Relaxed structures from a DFT study of Sr in place of Pb at the 180° domain wall on (110) in tetragonal PbTiO3

They can include metastable forms and reference structures, such as a clean host or a free molecule. Learned potentials proposed many of the starting structures, and made any amorphous part.

The defect with the wall at one place (O132Pb43SrTi44), relaxed in r2SCAN+rVV10:
220
Lattice="8.2658 5.5229 0 -8.2658 5.5229 0 -0.0016 2.7615 30.3827" pbc="T T T"
O -2.073 2.479 0.033
O 2.06 2.48 0.033
O -2.073 8.002 0.033
O 2.06 8.003 0.032
Pb -0.281 1.224 1.431
O -4.057 3.876 1.402
Ti -2.257 3.94 1.372
O 0.076 3.876 1.401
Ti 1.875 3.939 1.372
O 4.209 3.876 1.401
Pb -4.414 6.747 1.431
Pb -0.281 6.747 1.431
Pb 3.852 6.747 1.431
O 0.076 9.4 1.401
Ti -2.258 9.463 1.372
Ti 1.876 9.463 1.372
O -1.938 2.522 2.775
O 2.194 2.521 2.775
O -6.081 5.29 2.76
O -1.948 5.29 2.76
O 2.184 5.29 2.76
O 6.317 5.291 2.759
O -1.939 8.044 2.775
O 2.194 8.044 2.776
O 0.099 1.148 4.119
Pb -4.494 3.925 4.141
Pb -0.362 3.925 4.142
Pb 3.772 3.925 4.141
Ti -6.39 6.681 4.146
O -4.034 6.671 4.119
Ti -2.257 6.681 4.146
O 0.099 6.671 4.119
Ti 1.876 6.681 4.146
O 4.232 6.671 4.119
Ti 6.009 6.682 4.146
Pb -0.362 9.448 4.141
O -1.942 2.524 5.534
O 2.192 2.523 5.534
O -6.072 5.288 5.524
O -1.939 5.288 5.524
O 2.195 5.288 5.524
O 6.327 5.288 5.523
O -1.942 8.046 5.533
O 2.191 8.046 5.535
Pb -0.363 1.154 6.92
O -4.033 3.911 6.915
Ti -2.264 3.914 6.91
O 0.103 3.911 6.915
Ti 1.872 3.914 6.908
O 4.235 3.911 6.912
Pb -4.493 6.676 6.918
Pb -0.363 6.675 6.92
Pb 3.772 6.675 6.918
Ti -2.262 9.437 6.907
O 0.101 9.434 6.912
Ti 1.869 9.437 6.906
O -1.938 2.532 8.293
O 2.199 2.534 8.293
O -6.069 5.295 8.288
O -1.938 5.295 8.287
O 2.199 5.294 8.287
O 6.329 5.294 8.286
O -1.937 8.056 8.292
O 2.197 8.056 8.294
O 0.101 1.155 9.664
Pb -4.497 3.915 9.662
Pb -0.365 3.914 9.663
Pb 3.777 3.915 9.672
Ti -6.397 6.676 9.674
O -4.034 6.674 9.671
Ti -2.264 6.68 9.682
O 0.101 6.667 9.664
Ti 1.87 6.674 9.674
O 4.233 6.67 9.672
Ti 6.002 6.671 9.681
Pb -0.372 9.437 9.672
O -6.082 5.288 11.048
O -1.949 5.284 11.046
O 2.193 5.284 11.046
O 6.329 5.284 11.046
O -1.947 2.528 11.055
O 2.195 2.53 11.055
O 2.186 8.048 11.058
O -1.935 8.051 11.054
Ti -2.262 3.916 12.434
Ti 1.87 3.918 12.433
Pb -4.497 6.689 12.441
Pb -0.365 6.684 12.438
Pb 3.769 6.681 12.444
Pb 7.901 6.677 12.445
Ti 1.871 9.441 12.432
O -4.041 3.909 12.47
O 0.095 3.909 12.453
O -4.032 9.432 12.473
Ti -2.248 9.443 12.47
O 0.095 9.432 12.496
O -1.939 5.281 13.806
O 2.182 5.29 13.803
O -1.954 8.049 13.814
O -6.088 8.053 13.815
O 2.158 8.071 13.833
O 6.322 8.057 13.817
O -1.953 10.815 13.803
O 2.166 10.797 13.816
Pb -0.314 3.949 15.14
Pb 3.852 3.964 15.146
Pb 3.871 9.492 15.149
O -4.063 6.641 15.175
Ti -6.402 6.697 15.205
Ti -2.258 6.713 15.2
O 0.066 6.7 15.167
Ti 1.866 6.684 15.207
O 4.203 6.65 15.174
Ti 6.009 6.663 15.201
Sr -0.115 9.449 15.203
O 0.069 12.146 15.169
O 2.004 10.752 16.525
O -2.072 5.26 16.552
O 2.037 5.264 16.558
O -6.244 8.011 16.602
O -2.107 8.026 16.586
O 1.983 8.043 16.572
O 6.174 8.019 16.592
O -2.094 10.783 16.554
Ti -1.921 3.932 17.932
Ti 2.208 3.931 17.943
O -0.127 9.41 17.913
O 4.004 9.41 17.95
Ti -1.924 9.459 17.924
Ti 2.207 9.454 17.944
O -0.123 3.885 17.984
Pb -3.882 6.731 17.996
Pb 0.238 6.711 18.009
Pb 4.391 6.724 17.993
O -4.26 9.409 17.968
Pb 0.235 12.259 18.001
O -2.24 5.29 19.333
O 1.898 5.29 19.336
O -6.373 8.047 19.346
O -2.237 8.043 19.337
O 1.888 8.043 19.332
O 6.019 8.044 19.341
O -2.23 10.813 19.332
O 1.895 10.816 19.323
Pb 0.31 3.923 20.712
Ti -6.057 6.683 20.713
O -4.28 6.671 20.69
Ti -1.925 6.68 20.711
O -0.148 6.668 20.689
Ti 2.21 6.679 20.714
O 3.986 6.67 20.692
Ti 6.342 6.681 20.713
Pb -3.815 9.447 20.706
Pb 0.315 9.447 20.716
Pb 4.45 9.447 20.711
O -0.147 12.197 20.691
O -2.244 5.291 22.096
O 1.892 5.292 22.096
O -6.373 8.046 22.101
O -2.242 8.048 22.098
O 1.888 8.05 22.094
O 6.024 8.049 22.099
O -2.242 10.814 22.096
O 1.887 10.811 22.09
Ti -1.918 3.914 23.48
O -0.15 3.91 23.478
Ti 2.217 3.915 23.479
Pb -3.815 6.678 23.479
Pb 0.316 6.677 23.48
Pb 4.45 6.678 23.479
O -4.281 9.432 23.479
Ti -1.918 9.437 23.478
O -0.15 9.432 23.472
Ti 2.215 9.437 23.479
O 3.982 9.432 23.476
Pb 0.316 12.202 23.48
O -2.243 5.29 24.861
O 1.891 5.29 24.861
O -6.373 8.047 24.855
O -2.239 8.046 24.853
O 1.893 8.045 24.851
O 6.025 8.046 24.854
O -2.241 10.812 24.861
O 1.89 10.813 24.858
Pb 0.315 3.925 26.248
Ti -6.055 6.682 26.245
Ti -1.922 6.682 26.245
Ti 2.211 6.681 26.245
Ti 6.344 6.681 26.245
Pb -3.818 9.448 26.248
Pb 0.315 9.448 26.249
Pb 4.448 9.448 26.249
O -4.278 6.671 26.265
O -0.145 6.671 26.264
O 3.988 6.671 26.264
O -0.145 12.194 26.264
O -2.228 5.288 27.625
O 1.905 5.288 27.625
O -6.372 8.043 27.612
O -2.239 8.043 27.611
O 1.893 8.043 27.61
O 6.027 8.044 27.611
O -2.228 10.812 27.625
O 1.904 10.81 27.624
Ti -1.919 3.94 29.018
O -0.12 3.875 28.985
Pb -3.897 6.749 28.962
Pb 0.236 6.749 28.962
Pb 4.369 6.749 28.962
O -4.253 9.398 28.985
O -0.12 9.398 28.984
O 4.012 9.398 28.984
Ti -6.053 9.463 29.018
Ti -1.92 9.463 29.018
Ti 2.213 9.463 29.018
Pb 0.236 12.272 28.963
O -6.236 8.002 30.353
O -2.104 8.001 30.352
O 2.029 8.002 30.352
O 6.162 8.001 30.352

The defect with the wall at one place (O132Pb43SrTi44), relaxed in r2SCAN+rVV10:
220
Lattice="8.2658 5.5229 0 -8.2658 5.5229 0 -0.0016 2.7615 30.3827" pbc="T T T"
O -2.074 2.478 0.034
O 2.059 2.478 0.034
O -2.074 8.001 0.035
O 2.058 8.002 0.034
Pb -0.283 1.224 1.429
O -4.059 3.876 1.402
Ti -2.26 3.939 1.37
O 0.074 3.876 1.402
Ti 1.873 3.939 1.37
O 4.208 3.877 1.402
Pb -4.416 6.747 1.429
Pb -0.284 6.746 1.429
Pb 3.848 6.746 1.429
O 0.075 9.4 1.402
Ti -2.259 9.462 1.37
Ti 1.873 9.462 1.37
O -1.94 2.523 2.776
O 2.193 2.523 2.776
O -6.083 5.291 2.761
O -1.951 5.291 2.76
O 2.183 5.291 2.76
O 6.316 5.291 2.759
O -1.94 8.046 2.776
O 2.193 8.046 2.776
O 0.098 1.149 4.119
Pb -4.495 3.925 4.139
Pb -0.363 3.925 4.141
Pb 3.771 3.926 4.139
Ti -6.391 6.682 4.144
O -4.035 6.672 4.12
Ti -2.258 6.681 4.144
O 0.097 6.672 4.119
Ti 1.874 6.682 4.144
O 4.231 6.672 4.12
Ti 6.008 6.682 4.144
Pb -0.363 9.448 4.139
O -1.943 2.525 5.534
O 2.191 2.525 5.534
O -6.072 5.291 5.527
O -1.94 5.29 5.525
O 2.194 5.29 5.525
O 6.326 5.29 5.525
O -1.943 8.047 5.534
O 2.19 8.047 5.535
Pb -0.364 1.155 6.917
O -4.033 3.912 6.913
Ti -2.265 3.914 6.909
O 0.102 3.912 6.912
Ti 1.871 3.914 6.907
O 4.234 3.912 6.91
Pb -4.494 6.677 6.913
Pb -0.365 6.675 6.917
Pb 3.771 6.676 6.913
Ti -2.263 9.437 6.906
O 0.102 9.435 6.912
Ti 1.869 9.437 6.907
O -1.941 2.531 8.291
O 2.198 2.533 8.291
O -6.07 5.295 8.292
O -1.942 5.296 8.29
O 2.197 5.295 8.289
O 6.327 5.294 8.29
O -1.938 8.056 8.292
O 2.198 8.055 8.294
O 0.101 1.159 9.668
Pb -4.492 3.914 9.668
Pb -0.362 3.913 9.672
Pb 3.78 3.914 9.675
Ti -6.396 6.678 9.669
O -4.033 6.676 9.68
Ti -2.262 6.678 9.678
O 0.101 6.669 9.668
Ti 1.87 6.674 9.669
O 4.233 6.674 9.679
Ti 6.004 6.674 9.678
Pb -0.371 9.437 9.673
O -1.942 2.533 11.052
O 2.199 2.534 11.05
O -6.08 5.297 11.059
O -1.943 5.294 11.054
O 2.197 5.293 11.052
O 6.335 5.293 11.053
O -1.929 8.056 11.052
O 2.187 8.054 11.056
O -4.036 3.912 12.442
Ti -2.264 3.915 12.443
O 0.099 3.911 12.42
Ti 1.866 3.914 12.432
Pb -4.495 6.683 12.427
Pb -0.367 6.673 12.427
Pb 3.77 6.672 12.428
Pb 7.899 6.68 12.428
O -4.031 9.434 12.441
Ti 1.874 9.437 12.432
Ti -2.258 9.439 12.466
O 0.103 9.434 12.497
O -1.929 5.288 13.819
O 2.183 5.294 13.814
O -6.085 8.043 13.805
O -1.95 8.043 13.805
O 6.332 8.048 13.809
O 2.169 8.065 13.825
O -1.948 10.818 13.813
O 2.172 10.795 13.835
Pb -0.382 3.922 15.199
Pb 3.769 3.925 15.2
Ti 6.011 6.649 15.195
Ti -6.389 6.684 15.198
O -4.038 6.672 15.223
Ti -2.254 6.715 15.198
O 0.096 6.74 15.222
Ti 1.877 6.677 15.199
O 4.227 6.669 15.221
Sr -0.188 9.444 15.196
Pb 3.8 9.45 15.203
O 0.097 12.134 15.219
O 2.176 8.061 16.544
O -1.939 5.288 16.576
O 2.168 5.294 16.58
O -6.086 8.039 16.567
O -1.957 8.038 16.572
O 6.337 8.045 16.559
O -1.965 10.819 16.584
O 2.157 10.79 16.555
Pb -0.285 6.747 17.915
Pb 3.857 6.75 17.911
Pb -4.399 6.767 17.911
O -4.059 9.395 17.927
O 0.076 9.393 17.871
O 4.203 9.397 17.921
Ti -2.251 9.467 17.934
Pb -0.286 12.273 17.912
Ti -2.259 3.941 17.959
O 0.069 3.874 17.95
Ti 1.866 3.94 17.973
Ti 1.877 9.463 17.973
O -6.204 8.004 19.304
O -2.075 8.001 19.306
O 2.048 7.999 19.296
O 6.181 7.998 19.299
O -2.111 5.237 19.366
O 2.029 5.24 19.368
O -2.1 10.757 19.367
O 2.012 10.766 19.36
O -4.257 6.634 20.73
O -0.122 6.632 20.736
O 4.009 6.638 20.729
Ti -6.056 6.703 20.701
Ti -1.923 6.704 20.698
Ti 2.21 6.698 20.702
Ti 6.344 6.695 20.696
Pb -3.885 9.506 20.742
O -0.122 12.167 20.735
Pb 0.228 3.985 20.766
Pb 0.235 9.507 20.774
Pb 4.378 9.505 20.765
O -2.244 5.281 22.109
O 1.894 5.285 22.11
O -6.363 8.049 22.092
O -2.235 8.049 22.091
O 1.897 8.052 22.087
O 6.03 8.051 22.088
O -2.243 10.807 22.108
O 1.887 10.804 22.105
O -0.146 3.906 23.447
O -0.149 9.429 23.443
O 3.985 9.43 23.449
Ti -1.923 3.919 23.478
Ti 2.215 3.92 23.476
Pb -3.815 6.687 23.464
Pb 0.314 6.686 23.466
Pb 4.451 6.686 23.463
O -4.276 9.43 23.452
Ti -1.927 9.443 23.477
Ti 2.209 9.442 23.479
Pb 0.317 12.212 23.466
O -2.238 8.041 24.85
O 1.893 8.041 24.848
O 6.027 8.04 24.849
O -2.237 5.279 24.868
O 1.895 5.279 24.868
O -6.371 8.041 24.85
O -2.239 10.802 24.868
O 1.893 10.803 24.867
Ti -6.055 6.682 26.239
Ti -1.923 6.681 26.239
Ti 2.21 6.681 26.239
Ti 6.342 6.681 26.24
Pb 0.317 3.926 26.252
O -4.279 6.668 26.268
O -0.146 6.668 26.269
O 3.986 6.669 26.268
Pb -3.817 9.449 26.253
Pb 0.316 9.449 26.254
Pb 4.45 9.449 26.254
O -0.147 12.192 26.269
O -2.233 5.29 27.628
O 1.901 5.29 27.628
O -6.374 8.044 27.609
O -2.241 8.045 27.609
O 1.891 8.045 27.608
O 6.023 8.045 27.608
O -2.233 10.813 27.628
O 1.899 10.812 27.627
Ti -1.922 3.94 29.017
O -0.122 3.876 28.982
Pb -3.899 6.747 28.956
Pb 0.233 6.747 28.956
Pb 4.366 6.747 28.956
O -4.255 9.399 28.983
O -0.122 9.399 28.981
O 4.01 9.399 28.982
Ti -6.055 9.463 29.017
Ti -1.923 9.463 29.017
Ti 2.21 9.463 29.017
Pb 0.234 12.27 28.956
O -6.238 8.002 30.352
O -2.106 8.002 30.352
O 2.027 8.002 30.352
O 6.16 8.001 30.351
